* Ta2O5 (space group Cmmm), Zr substituting for Ta, 1 in 8: vdW-DF2 (remark: doubtful: it includes the strain energy of another functional's geometry) substitution energy 0.54 eV
* Sb6S2Se3Te4 (space group P1, #1), I_{Te} center (site 4 of 4), 1 in 8: PET-OMAD-S+D3(BJ) (machine-learned potential) substitution energy -0.33 eV
* zinc aluminate spinel (space group Fd-3m, #227), Li_{Zn} center, 1 in 4: DFT-PBE (remark: doubtful: it includes the strain energy of another functional's geometry) substitution energy 1.03 eV
* WSiGe (space group Cmmm, #65), Sb_{Si} center, 1 in 12: DFT-PBE (remark: doubtful: it includes the strain energy of another functional's geometry) substitution energy 2.31 eV
* AlGaN2 (space group C222, #21), Pb_{Al} center, under -0.5% of biaxial strain in the (110) plane ({100} on the underlying cubic axes), 1 in 8: PBE+D3(BJ) (remark: doubtful: it includes the strain energy of another functional's geometry) substitution energy 6.10 eV
* Ge2Sc2SeTe4 (space group Cm, #8), Pb_{Sc} center (next to 2 Se and 4 Te), 1 in 8: DFT (r2SCAN) substitution energy 2.72 eV
* BaScO2I (space group C2/c), Se substituting for I, 1 in 6: DFT-PBEsol substitution energy 2.35 eV
* Al4MoTi (space group Amm2, #38), Si_{Al} center (site 3 of 4), 1 in 24: DFT (r2SCAN) substitution energy 0.16 eV